{"formula": "(1 0 1) Pt₃Ga surface", "sg": "I4/mcm", "case": "9.0 Å thick", "xc": "PBEsol", "work function Φ [eV]": 5.24}
{"formula": "HfZrS₂Te₂", "case": "isolated sheet", "xc": "r2SCAN+rVV10", "work function Φ [eV]": 5.10}
{"formula": "(112̄0) Sr₂P surface", "sg": "R3̄m", "case": "6.7 Å thick", "xc": "vdW-DF", "work function Φ [eV]": 1.76}
{"formula": "(0 0 1) Ti₂MoC₃ surface", "sg": "Pnma", "case": "13.7 Å thick", "xc": "r2SCAN", "work function Φ [eV]": 4.12}
{"formula": "Rh4NiZn", "case": "(100) film, about 13 Å thick (on the ordered crystal's own axes), with Co for the outermost Ni", "xc": "r2SCAN", "remark": "doubtful", "work function Φ [eV]": 5.05}
{"formula": "Au3Sn2Bi", "sg": "P21/m", "case": "(100) surface, 14.4 Å film", "xc": "r2SCAN+SOC", "work function Φ [eV]": 4.29}
{"formula": "(1 0 0) La₂YNi₂B₂N₃ surface", "sg": "I4/mmm", "case": "5.5 Å thick", "xc": "PBEsol", "work function Φ [eV]": 2.83}
{"formula": "RhGaO4", "sg": "I41md", "case": "(100) surface, 9.5 Å film", "xc": "HSE06", "work function Φ [eV]": 7.54}
{"formula": "(1 1 0) MgSc₄Al₅ surface", "sg": "P4/mmm", "case": "8.9 Å thick", "xc": "PBEsol", "work function Φ [eV]": 3.75}
{"formula": "(0 0 1) Ta₅Ru₆Cu surface", "sg": "Immm", "case": "19.7 Å thick", "xc": "r2SCAN", "work function Φ [eV]": 4.87}
{"formula": "Zr₂NbTe₆", "sg": "C2/m", "case": "isolated sheet, thickness of 2 layers", "xc": "LDA", "work function Φ [eV]": 5.01}
{"formula": "(1 0 0) HfNiGe₂ surface", "sg": "Pmn2₁", "case": "3.9 Å thick", "xc": "PBEsol", "work function Φ [eV]": 4.81}